At the GGA-PBEsol level, Cs1 F4 Sb1 (C2) (using the CsAsF4 cell parameters) shows an electron effective mass m* of 1.28 mₑ.
According to PET-OMat-S (machine-learned potential), Ge1 Mo1 Ti1 (Pnma) (+1% axial strain in the [010] direction) has an energy difference ΔE with respect to the unstrained lattice of 0.696 meV per atom and a σ_uniaxial (tensile > 0) of 1.406 GPa.
At the r²SCAN-L level, Al2 Pd1 (Fm-3m) (under biaxial strain of -1.5% in the (110) plane) shows a DOS near E_F (about ±0.2 eV) of 0.388 states/eV per atom, a mean Fermi velocity ⟨v_F⟩ of 10.41 10⁵ m/s, an energy difference ΔE with respect to the unstrained lattice of 3.678 meV per atom and a mean in-plane stress (negative in compression) of -2.425 GPa.
According to HSE12s, SiH3F (P21/c) has a calculated E_g of 7.8 eV.